First-principles data

trigonal BaPbBi4PdTiSi12O36 (space group P312) / r²SCAN / crystal density 4.97 g/cm^3 / energy of cohesion 5.80 eV/atom
tetragonal Mg4HgS5 (space group I4/m) / r2SCAN+rVV10 / volume 18.3 Å³ per atom
BiGaSe3 (space group Ama2) / vdW-DF3-opt2 / crystal density 5.91 g/cm^3 / energy relative to competing phases 42 meV per atom
monoclinic CaPb2S3 (space group C2/m) / r2SCAN+rVV10 / crystal density 6.05 g/cm^3 / energy relative to competing phases 16 meV per atom / energy of cohesion 4.20 eV/atom
orthorhombic Cs3TiS3 (space group Cmce) / HSE / theoretical band-gap energy 1.70 eV
monoclinic potassium trimolybdate (space group C2/c) / r2SCAN0 / theoretical band-gap energy 6.08 eV
monoclinic vanadium sesquisulfide (space group P2_1/m) / HSE / theoretical band-gap energy 1.02 eV
monoclinic TiVO4 (space group C2/m) / r2SCAN+U+rVV10 (remark: the magnetic order is undecided) / largest local moment 0.79 μ_B / saturation magnetic polarisation Js 0.17 T / E(lowest non-FM order) − E(FM) 0.0 meV per magnetic atom